DFT results

[DFT-PBEsol] HfSiC2 (space group P3m1, #156), +1% strain applied along the [1-100] axis (remark: doubtful): harmonic average of the effective mass of holes over crystal directions = 1.104 m_0
[rev-vdW-DF2] cubic indium phosphide (space group F-43m, #216), -3% strain applied along the [001] axis (remark: doubtful: the gap is so narrow that the bands may be inverted): harmonic average of the effective mass of holes over crystal directions = 0.058 m_0; vs lab value: unstrained InP (F-43m): hole mass = 0.6 m_e (300 K)
[DFT-PBEsol] antifluorite rubidium sulfide, +2.25% strain applied along the [001] axis (remark: doubtful): harmonic average of the effective mass of holes over crystal directions = 2.448 m_0
[DFT (LDA)] rorisite (CaFCl), (001) biaxial strain, ε_∥ = +3%, ε_⊥ = 0 (remark: doubtful): harmonic average of the effective mass of holes over crystal directions = 1.570 m_0